Calculated properties

[DFT-PBEsol] Si3Ge3N8 in Pm, monoclinic, Ce-on-Si substitution (site 3 of 3), sublattice concentration 1/6: calculated HOMO-LUMO gap = 1.478 eV
[DFT (LDA)] Sb4SeTe5 in C2/m, Si substituting for Sb (next to 2 Se and 4 Te), 25% Si: calculated HOMO-LUMO gap = 0.000 eV
[DFT-r2SCAN] In3Al2NAs4 in Cm, monoclinic: calculated HOMO-LUMO gap = 0.000 eV
[PBE+D3(BJ)] HfSnPtSe6 in P3m1, trigonal, neutral Se vacancy (site 4 of 6), calculated in a cell of 36 atoms (remark: doubtful: the moment doesn't fit the electron count, so bands are partly filled on this k-mesh): calculated HOMO-LUMO gap = 0.000 eV
[DFT-PBE] Ge3Si5 in R3m, neutral Ge vacancy (site 1 of 3), 32-atom cell: calculated HOMO-LUMO gap = 0.000 eV
[DFT-PBEsol] Sn2Si3Ge5 in Cm, monoclinic, neutral Sn vacancy, calculated in a cell of 30 atoms: calculated HOMO-LUMO gap = 0.000 eV
[DFT (LDA)] Sn2Ge3Si3 in P1, Bi substituting for Sn (next to 3 Si and 1 Sn), 1 in 8: calculated HOMO-LUMO gap = 0.000 eV
[DFT (LDA)] GeBi2Se4 in R3m, rhombohedral, neutral Bi vacancy (site 2 of 2), calculated in a cell of 28 atoms: calculated HOMO-LUMO gap = 0.000 eV